Simulation summary

PBEsol+D3 gives Sr4BiSbBr2 [P2/m] (1 + 1 superlattice) a formation enthalpy of -1.64 eV/atom.
HSE06 predicts that VPdIr2Pt2 [C2/m] (1 + 1 superlattice) has a formation enthalpy of -0.16 eV/atom.